DFT results

r2SCAN gives a substitutional N impurity at the C site (site 4 of 6) in MoSiC₂ (P3m1, no. 156) (on 1 of 24 sublattice sites) an average DOS within approximately ±0.4 eV of the Fermi level of 0.460 states/eV per atom.
PBE gives the neutral P vacancy in marcasite-type RuP₂ (Pnnm, no. 58) (24-site supercell) (remark: doubtful) a total spin moment ms of the cell of 0.316 Bohr magnetons and a maximum atom-resolved spin moment of 0.040 Bohr magnetons.
PBE gives ordered Hf₀.₅Ti₀.₅Si₂ (C2/m, no. 12) an a-axis lattice constant of 14.10 Å, a unit cell dimension b of 3.621 Å, a unit cell dimension c of 7.244 Å and a cell angle beta (conventional cell) of 90.08 deg.
LDA gives the (100) surface of MoFeP (molybdenum iron phosphide) (Pnma, no. 62) (11.7 Å thick film) (remark: doubtful) a vacuum work function of 5.04 eV.
LDA predicts that TiVCo₆N₂ (titanium vanadium cobalt nitride) (Fm3̄m, no. 225) (remark: doubtful: it includes the strain energy of another functional's geometry) has a ΔH_mix relative to VCo₃N (Pm3̄m) and TiCo₃N (Pm3̄m) of 0.205 meV/atom.
LDA gives a substitutional Sn impurity at the Al site (site 1 of 3) in Co-Al compound CoAl₆ (R3̄m, no. 166) (on 1 of 24 sublattice sites) an average DOS within approximately ±0.4 eV of the Fermi level of 0.510 states/eV per atom, a spin polarisation in the vicinity of the Fermi level of -6.53 %, a total spin moment ms of the cell of 1.121 Bohr magnetons and a maximum atom-resolved spin moment of 0.322 Bohr magnetons.
PBEsol predicts that the Eu-Co-Pd-Al compound EuCoPdAl₉ (P6̄m2, no. 187) has an average DOS within approximately ±0.4 eV of the Fermi level of 0.536 states/eV per atom, a spin polarisation in the vicinity of the Fermi level of 46.64 % and a maximum atom-resolved spin moment of 6.613 Bohr magnetons.
PBE gives PbRe₂O₆ (lead rhenium oxide) (R3̄m, no. 166) a formation energy from the elements of -1.46 eV atom⁻¹.
PBEsol predicts that the InGaNSb(112̄0) surface (P3m1, no. 156) (3.9 Å thick film) has an IP of 4.96 eV.
PBE+D3(BJ) predicts that HfPtSe3Te (Pm) has a mean atomic volume of 23.5 A^3/atom.
PBE gives Li₄CdP₂ (lithium cadmium phosphide) (R3̄m, no. 166) a mean atomic volume of 19.2 A^3/atom.
PBEsol predicts that Co substituting for Os in omeiite (OsAs2) (Pnnm) (under +0.5% of biaxial strain in the (010) plane, 1 in 8) has an a-axis lattice constant of 5.455 Å, a unit cell dimension b of 6.143 Å, a unit cell dimension c of 3.025 Å, a mean dopant–neighbour distance over the 6 closest atoms of 2.412 Å and a change in cell volume per atom of -0.621 %.